{"formula": "GeSbS", "sg": "#52", "case": "temp. 300 K", "xc": "r2SCAN+rVV10", "lattice thermal conductivity within one 100 nm grain (a) [W/(m K)]": 2.0, "lattice thermal conductivity within one 100 nm grain (b) [W/(m K)]": 1.9, "lattice thermal conductivity within one 100 nm grain (c) [W/(m K)]": 0.32}